Simulation summary

[PBEsol] FePt2Ni2 in R3m: formation energy = -0.03 eV/atom